First-principles data

Task: estimate the r2SCAN ΔSCF on r2SCAN+rVV10 geometries result for a surface Hf atom (bonded to 6 O, and to N of the adsorbate; 1.5 Å below the adsorbate-free surface's top heavy atom) beside the adsorbed product of the step O-Ta(NtBu)(NEt2)2* + H2O → O-Ta(NtBu)(NEt2)(OH)* + HNEt2 (earlier: Ta(NtBu)(NEt2)3 binds at O-H and loses NEt2 as HNEt2) on HfO<sub>2</sub>(-111) (monoclinic, hydroxylated, 2.3 terminal OH nm⁻² + 2.3 bridging OH nm⁻²) (at a coverage of 0.76/nm²) (remark: its lab check passed, but had no case like this; the product may have lower forms; less sure for a transition metal in a compound).
Answer: core-level Hf 4f7/2 binding-energy shift (relative to the substrate's own line) -0.10 eV, initial-state part of the Hf 4f7/2 shift (relative to the substrate's own line) -0.06 eV and final-state (screening) part of the Hf 4f7/2 shift (relative to the substrate's own line) -0.04 eV